Calculated properties

Compound & Space group & Functional & Result \\
\hline
LiB & P6$_{3}$/mmc & PBEsol & ρ$_{ph}$(300 K) along the most conductive axis 5.23 μΩ-cm; electrical resistivity anisotropy ratio (max/min) 8.67; resistivity due to phonon scattering at 77 K, calculated with Ziman's formula 1.28 μΩ-cm; phonon-limited TCR at 300 K 0.42 % per K; Drude relaxation time at 300 K 16.7 fs; plasma frequency (PBEsol) 4.79 eV \\
SrNa$_{4}$Sb$_{2}$ & R$\bar{3}$m & r²SCAN+rVV10 & net magnetic moment μ 0.00 μB/atom \\
MgH$_{2}$ & R3 & r2SCAN & low-frequency dielectric constant 7.8 \\
YSbSiO$_{6}$ & P312 & HSE06 & mean atomic volume 11.5 A^3/atom \\
NpBa$_{2}$S$_{6}$ & I$\bar{4}$m2 & r2SCAN & E$_{f}$ -1.76 eV atom⁻¹ \\
KCsO & P4/nmm & r²SCAN+rVV10 & net magnetic moment μ 0.00 μB/atom \\
RhBiS & Pca2$_{1}$ & HSE06 & theoretical lowest direct bandgap 1.06 eV \\
ZnCaH$_{4}$ & I$\bar{4}$2m & r²SCAN, static, by perturbation theory & powder-averaged static SHG coefficient 1.32 pm/V; largest static nonlinear optical coefficient d for parallel polarisations 1.80 pm/V \\